Simulation summary

| Compound | Symmetry | System | experiment | Functional | Result |
|---|---|---|---|---|---|
| CuCo5Ru | P-6m2, #187 | - | - | GGA-PBE | heat of formation 0.1 eV/atom |
| ordered W0.5Mo0.5 | Cmmm, #65 | +4.5% (010) biaxial strain | - | LDA | V/N 16 Å³/atom |
| indium(III) oxide | P3121, #152 | - | In2O3 (cubic, Ia-3): electron mass = 0.3 m_e | GLLB-SC | electron effective mass m* 0.18 m_e |
| beta-GaCo | - | - | - | LDA | mean density of states in a window of roughly ±0.2 eV centred on EF 0.604 states/eV per atom; Fermi-surface average of vF 2.813 10⁵ m/s |